* Zr4RhPt (I422, tetragonal): r²SCAN (ρλ)_max (worst transport axis) 15.9 ×10⁻¹⁶ Ω m²
* Sr3Au2Ge4 (C2/m): r²SCAN elastic modulus c11 88.8 GPa, elastic modulus c12 37.8 GPa, elastic modulus c13 38.1 GPa, elastic modulus c22 128 GPa, elastic modulus c23 43.3 GPa, elastic modulus c33 101 GPa
* HfTi2NiRh2Al3 (Amm2, orthorhombic): r²SCAN closest Ni–Al contact distance 2.39 Å, closest Rh–Al contact distance 2.60 Å, closest Ti–Rh contact distance 2.65 Å, closest Hf–Rh contact distance 2.73 Å
* La4RhPt (C2/c, monoclinic): r²SCAN density of states at the Fermi level with spin-orbit coupling 0.99 per eV per atom, cohesive energy per atom with spin-orbit coupling (SOC) 5.01 eV atom⁻¹
* CsPmSnS3 (P2_1/m, monoclinic): r2SCAN+rVV10 formation energy from the elements -1.58 eV atom⁻¹
* NaSbSe2 (C2/c, monoclinic): r2SCAN+rVV10 effective mass of electrons 0.27 mₑ
* Ba2MgIn (Fm-3m, cubic): r²SCAN unscreened Drude plasma frequency ħω_p 3.67 eV, lowest plasmon energy 9.04 eV, negative of the ratio of the real to the imaginary part of the permittivity at 633 nm 0.37, total solar absorptance of an opaque surface 41 %, daylight transmission at 10 nm thickness 31 %, average imaginary part of the interband relative permittivity (800–2500 nm) 26
* Nb4Mo11B20 (Immm): r²SCAN R(450 nm) 53 %, R(550 nm) 63 %, R(633 nm) 70 %, R(650 nm) 71 %
* FePd12In3 (P4/mmm): r²SCAN rigidity modulus 45.3 GPa, Young's modulus (Y) 125 GPa, Poisson's ratio σ 0.37, ρ 11.2 g/cm^3, bulk modulus B 165 GPa, Ranganathan–Ostoja-Starzewski anisotropy index 1.7
* LiAgP2 (Cc, monoclinic): r2SCAN shifted to the HSE06 gap n (λ = 589 nm, E at 21° to a) 3.94, refractive index along the b axis at 589 nm 4.39, refractive index (589 nm, 55° from c) 4.29
* rubidium fluoroberyllate (Pnma, orthorhombic): r²SCAN Bader partial charge averaged over Rb sites 0.91 e, Bader partial charge averaged over Be sites 1.78 e, Bader partial charge averaged over F sites -0.90 e
* MgAu2Bi (P4/mmm, tetragonal): r²SCAN volume-normalised absorption cross-section of a small spherical particle in water over 400–700 nm 11 μm²/μm³, volume-normalised absorption cross-section of a small spherical particle in water over 700–1350 nm 4.0 μm²/μm³
* K3Nd2SmSe6 (C2/m, monoclinic): r2SCAN+rVV10 shifted to the HSE06 gap refractive index n for 589 nm light polarised normal to (001) 2.32, refractive index along the b axis at 589 nm 2.52, refractive index n_a at 589 nm 2.52
* RbK2Cu3Sb2 (R-3m, rhombohedral): r2SCAN+rVV10 ΔE(VB1–VB2) 0.00 eV
* AgAu14Sn (P4/mmm, tetragonal): r²SCAN R(450 nm) 48 %, R(550 nm) 66 %, R(633 nm) 79 %, R(650 nm) 81 %
* Mg2Rh5AgB2 (P4/mbm, tetragonal): r²SCAN 4d-projected electron count per Rh site in the occupied bands 8.4, DOS-weighted average of E − E_F over occupied Rh 4d states -2.54 eV, 4d-projected electron count per Ag site in the occupied bands 9.7, DOS-weighted average of E − E_F over occupied Ag 4d states -4.63 eV, 2p-projected electron count per B site in the occupied bands 2.4, DOS-weighted average of E − E_F over occupied B 2p states -4.50 eV
* Cr2UO6 (P-31m, trigonal): r2SCAN+U bulk modulus B 219 GPa
* C12H11N3OS (P-1, triclinic): r2SCAN+rVV10 electron effective mass at 8° from the a axis 3.7 mₑ, m_e* (16° from [001]) 6.2 mₑ, electron effective mass at 16° from the normal to the ac plane 12 mₑ
* Y2Pt4GaGe3 (P-4m2): r²SCAN unscreened Drude plasma frequency ħω_p 4.70 eV, smallest eigenvalue of the unscreened plasma frequency tensor 3.37 eV, lowest plasmon energy 15.82 eV, negative of the ratio of the real to the imaginary part of the permittivity at 633 nm 0.35, total solar absorptance of an opaque surface 41 %, daylight transmission at 10 nm thickness 40 %
* Rb2HfBr4Cl2 (C2/m, monoclinic): r2SCAN+SOC electronic band gap at the r2SCAN+SOC level 3.51 eV
* HfPd4Au2 (P1): r²SCAN (ρλ)_max (worst transport axis) 28.2 ×10⁻¹⁶ Ω m²
* germanium(II) sulfide (Cmcm, orthorhombic): r²SCAN bandgap (r2SCAN, SOC not included) 0.54 eV [observed: GeS (orthorhombic, Pnma): band gap 1.8 eV]
* Sn3Te2S (C2/c): r2SCAN+rVV10 main component V_zz of the EFG tensor at S 3.09 ×10²¹ V/m², S-site field-gradient asymmetry parameter 0.15, abs(C_Q) for S 5.18 MHz, S NQR frequency ν_NQR (highest line) 2.60 MHz
* CaMgTe2 (R-3m, rhombohedral): r2SCAN+rVV10 rigidity modulus 28.4 GPa, Young's modulus (Y) 70.7 GPa, Poisson's ratio σ 0.25, ρ 4.59 g/cm^3, bulk modulus B 46.3 GPa, Ranganathan–Ostoja-Starzewski anisotropy index 0.07